{"compound": "CaCoGa5", "space_group": "P4/mmm", "method": "DFT-r2SCAN", "plasma energy ħω_p [eV]": 4.74, "rms electron group velocity at E_F [×10⁵ m/s]": 6.59, "product of resistivity and mean free path [×10⁻¹⁶ Ω m²]": 15.3, "ħω_p,min [eV]": 4.08, "largest intraband plasma frequency [eV]": 5.03, "resistivity scaling figure of merit ρλ for the best axis [×10⁻¹⁶ Ω m²]": 13.5}
{"compound": "rhombohedral AgSb2Se3Te", "space_group": "No. 166", "method": "r2SCAN+rVV10", "stiffness coefficient c11 [GPa]": 76.6, "stiffness coefficient c12 [GPa]": 51.6, "stiffness coefficient c13 [GPa]": 43.4, "stiffness coefficient c33 [GPa]": 68.8, "stiffness coefficient c44 [GPa]": 6.7, "stiffness coefficient c14 [GPa]": 3.9}
{"compound": "SrTaO2N", "space_group": "Ama2", "method": "DFT-r2SCAN", "V_zz at the Ta nucleus [×10²¹ V/m²]": 14.3, "electric field gradient asymmetry η at the tantalum nucleus": 0.38, "magnitude of C_Q(Ta) [MHz]": 1093, "highest Ta NQR frequency [MHz]": 231}
{"compound": "monoclinic Cs2GeMgO4", "space_group": "No. 7", "method": "DFT-r2SCAN", "effective mass of holes in the b direction [m0]": 3.2, "hole effective mass m_h* at 6° from the (001) normal [m0]": 4.5, "m_h at 6° to [100] [m0]": 6.2}